| Formula | Case | Functional | Remark | O–Si bond length [Å] | Length of the O-Hf bond to the adsorbed species [Å] |
|---|---|---|---|---|---|
| (101) face of alpha-cristobalite SiO2 carrying 4.9 hydroxyls per square nanometre as single silanols | surface O atom (bonded to Si, and to Hf of the adsorbate; 0.4 Å below the adsorbate-free surface's top heavy atom) beside the adsorbed product of the step O-H* + Hf(OiPr)4 → O-Hf(OiPr)3* + iPrOH, adsorbate coverage of 0.61 per nm² | r2SCAN+rVV10 | the product may have lower forms | 1.60 | 1.95 |